Calculated properties

AlAuCl4 in R-3m, no. 166 was studied in r²SCAN (remark: doubtful: it includes the strain energy of another functional's geometry), where its formation energy equals -0.6 eV/atom.
AuTl3 in Pm-3n was studied in PBEsol, where its formation energy equals 0.1 eV/atom.
Within PBE, BaSrTi2O6 in Amm2 is found to have a formation energy of -3.1 eV/atom.
ZnIn2P2I2 in R3m was studied in LDA, where its formation energy equals -0.2 eV/atom.
Within r²SCAN, Bi2TeSe in P3m1 (remark: doubtful: it includes the strain energy of another functional's geometry) is found to have a formation energy of -0.3 eV/atom.
Within rSCAN, Li2ReCl6 in R-3, no. 148 (remark: not the ground state; doubtful: it includes the strain energy of another functional's geometry) is found to have a formation energy of -1.4 eV/atom.
Within revPBE, BeInAs in P6_3/mmc, no. 194 is found to have a formation energy of 0.0 eV/atom.
SnCdO2 in P4mm, no. 99 was studied in PBE (remark: doubtful: it includes the strain energy of another functional's geometry), where its formation energy equals -1.0 eV/atom.
IrScCaSrO6 in F-43m, no. 216 was studied in PBEsol, where its formation energy equals -2.4 eV/atom.
lithium tantalate in Cmcm, no. 63 was studied in PBE, where its formation energy equals -2.6 eV/atom. In the lab, LiTaO3 (hexagonal, R3c) shows a formation enthalpy of -1419.2 kJ/mol (298 K).
Al4SbP3 in P-43m, no. 215 was studied in PET-MAD-S 1.6 (machine-learned potential), where its formation energy equals -0.5 eV/atom.
NbTa2C3 in Pmc2_1, no. 26 was studied in MACE-MPA-0 (machine-learned potential), where its formation energy equals -0.1 eV/atom.